Q: What does HISS give for AgF2Ni in R-3m?
A: The magnetization M is 0.49 μ_B/atom.

Q: What does PBEsol give for the AuNiPd2(110) surface in P4/mmm (3.9-Å-thick slab)?
A: The magnetization M is 0.38 μ_B/atom.

Task: estimate the PBEsol result for the Ge2Mn6P(10-10) surface in P-62m (5.5-Å-thick slab).
Answer: magnetization M 1.61 μ_B/atom

Q: What does HSE06 give for AlNiPdRh in F-43m (remark: doubtful: the run may have ended in a false, metastable or unconverged electronic or spin state)?
A: The magnetization M is 0.31 μ_B/atom.

Task: estimate the PBEsol result for CoFe3Mn in Imm2 (remark: doubtful).
Answer: magnetization M 0.12 μ_B/atom

Q: What does HSE12 give for the CoF6Sn(10-10) surface in R-3 (6.0-Å-thick slab)?
A: The magnetization M is 0.38 μ_B/atom.

Task: estimate the LDA result for the Co2InU2(100) surface in P4/mbm (14.6-Å-thick slab).
Answer: magnetization M 0.20 μ_B/atom

Q: What does PBEsol give for a thin film exposing the (0001) face of CoIr4 (around 11 Å thick, {111} surface in the parent cubic setting, substitutional Ru on the outermost Ir sites)?
A: The magnetization M is 0.30 μ_B/atom.

Q: What does r2SCAN give for the AlFeHfRh(110) surface in F-43m (6.5-Å-thick slab)?
A: The magnetization M is 0.38 μ_B/atom.

Q: What does r²SCAN+rVV10 give for the CrGe2LiO6(001) surface in C2/c (5.1-Å-thick slab)?
A: The magnetization M is 0.30 μ_B/atom.

Q: What does optPBE-vdW give for the In2LaNi9(100) surface in P4/mbm (8.2-Å-thick slab)?
A: The magnetization M is 0.20 μ_B/atom.

Task: estimate the HISS result for the Au6NiPd(100) surface in I4/mmm (4.0-Å-thick slab).
Answer: magnetization M 0.13 μ_B/atom